{"formula": "Rh2O3", "sg": "R-3c", "case": "(0001) surface, 9.2 Å film", "xc": "LDA", "calculated band gap [eV]": 0.38, "observed": "bulk Rh2O3 (Rh2O3-I, corundum, R-3c): optical gap 1.22 eV (indirect, weak transition near 830 nm, reflectance)"}
{"formula": "Al", "case": "(111) slab, film 14.0 angstroms in thickness", "xc": "WC", "remark": "doubtful: it includes the strain energy of another functional's geometry", "surface energy [J/m²]": 0.92, "observed": "Al (Fm-3m): mean surface energy 0.98 J/m²"}
{"formula": "NbWTe4", "sg": "P-6m2", "case": "neutral antisite W on the Nb sublattice (WNb), relative to the pure elements, supercell of 24 atoms", "xc": "r²SCAN", "remark": "doubtful: it includes the strain energy of another functional's geometry", "defect formation energy [eV]": 1.11}
{"formula": "SnGeO4", "sg": "P21/c", "xc": "rigid-ion Morse (force field)", "volume [Å³ per atom]": 10.6}
{"formula": "K3Na2Cl5", "sg": "Immm", "case": "(010) slab, film 12.1 angstroms in thickness", "xc": "LDA", "electron affinity [eV]": 1.74}
{"formula": "Hf3ZrS6Se2", "sg": "Cm", "case": "neutral antisite Se on the S sublattice (SeS) (site 4 of 6), relative to the pure elements, supercell of 24 atoms", "xc": "PBE+D3(BJ)", "defect formation energy [eV]": 0.53}
{"formula": "SrLaCuO4", "sg": "I4mm", "case": "(100) slab, film 9.5 angstroms in thickness", "xc": "SevenNet-l3i5 (machine-learned potential)", "surface energy [J/m²]": 0.94}
{"formula": "CuSn3O4", "sg": "P4mm", "case": "Ag substituting for Sn (AgSn) (site 3 of 3), 1 out of 12", "xc": "LDA", "remark": "doubtful: it includes the strain energy of another functional's geometry", "substitution energy [eV]": 2.59}
{"formula": "MgZnIn4O8", "sg": "F-43m", "xc": "LDA", "static permittivity": 10.1}
{"formula": "BiAsSe2Te", "sg": "R3m", "case": "2D form, 3-layer", "xc": "LDA", "calculated smallest direct gap [eV]": 0.357}
{"formula": "YScGaAlN4", "sg": "P2/m", "xc": "PET-OMAD-S (machine-learned potential)", "volume [Å³ per atom]": 11.3}
{"formula": "SbNbO4", "sg": "Pna21", "case": "neutral vacancy on the Sb sublattice (VSb), 48 atoms per supercell", "xc": "r²SCAN", "mean outward shift of the defect site's first shell of neighbours [Å]": 0.217, "largest shift of a host atom [Å]": 0.999}
{"formula": "ZnSe", "case": "Al substituting for Zn (AlZn), 1 out of 16", "xc": "GGA-PBEsol", "substitution energy [eV]": 1.00}
{"formula": "SnSi2Ge3", "sg": "I-4m2", "case": "neutral Si interstitial, 54-atom cell, from the pure elements", "xc": "AM05", "remark": "doubtful: it includes the strain energy of another functional's geometry", "defect formation energy [eV]": 2.72}
{"formula": "Cd3HgCl5Br3", "sg": "Cm", "case": "2D form, 2-layer", "xc": "PBE+D3(BJ)", "remark": "doubtful", "electron affinity [eV]": 4.84}
{"formula": "TlSbO2", "sg": "P4mm", "case": "Ge substituting for Sb, under -2.25% of biaxial strain in the (001) plane (on the ordered crystal's own axes), 1 in 8", "xc": "LDA", "remark": "doubtful", "net spin moment of the cell [μB]": 0.072, "largest spin moment on one atom [μB]": 0.010}
{"formula": "W14TaMo", "sg": "I-42m", "xc": "EAM (force field)", "volume [Å³ per atom]": 16.7}
{"formula": "SrCaN", "sg": "P2/m", "xc": "AM05", "remark": "doubtful: it includes the strain energy of another functional's geometry", "energy of formation [eV per atom]": -0.84}
{"formula": "Hf3ZrO8", "sg": "P1", "xc": "MACE-MPA-0+D3(BJ) (machine-learned potential)", "volume [Å³ per atom]": 11.2}
{"formula": "HfZrO4", "sg": "I41/a", "case": "(110) slab, film 3.6 angstroms in thickness", "xc": "GGA-PBEsol", "mean distance to the nearest neighbour [Å]": 1.980, "distance between the film's outermost nuclei [Å]": 1.921, "shortest distance between two atoms [Å]": 1.977}
{"formula": "B6P5N", "case": "2D form", "xc": "r²SCANh", "calculated band gap [eV]": 1.89}
{"formula": "Tl2O", "sg": "R-3m", "case": "sheet, 4 layers", "xc": "optB86b-vdW", "ionization potential [eV]": 4.79}
{"formula": "gray tin (Sn)", "case": "(111) slab, 7.6 Å film with H-terminated surfaces", "xc": "PET-OMat-S (machine-learned potential)", "surface energy relative to the bulk and H2 molecules [J/m²]": 0.338}
{"formula": "Ni2TlS2", "sg": "I4/mmm", "case": "(101) slab, film 10.7 angstroms in thickness", "xc": "r²SCAN", "mean distance to the nearest neighbour [Å]": 2.330, "distance between the film's outermost nuclei [Å]": 9.892, "shortest distance between two atoms [Å]": 2.095}